Al on Si's site next to P on Si's site in HfSiO4 [I41/amd] (charge -1, spin 1/2, about C1 symmetry, nucleus: O with 1 P at 1.68 Å and 2 Hf at 2.12 to 2.20 Å, 1.68 Å from the atom with the most spin) was studied in HSE06 (remark: this charge is never the stable one), where its ¹⁷O principal hyperfine coupling constant (smallest in magnitude) equals -115 MHz, its intermediate-magnitude principal value of the ¹⁷O hyperfine tensor equals -117 MHz, its principal component of A(¹⁷O) with the largest absolute value equals -199 MHz and its core spin-polarisation contribution to A_iso(¹⁷O) equals 20.6 MHz.